Calculated properties

At the DFT-r2SCAN level, CaLa$_2$C (P$\bar{3}$m1, No. 164) shows an electrons per atom (filled shells, La 5d) of 2.1, an electrons per atom (filled shells, La 4f) of 0.1, a band centre from the Fermi level (filled shells, La 4f) of -1.64 eV, an electrons per atom (filled shells, C 2p) of 3.1 and a band centre from the Fermi level (filled shells, C 2p) of -1.88 eV.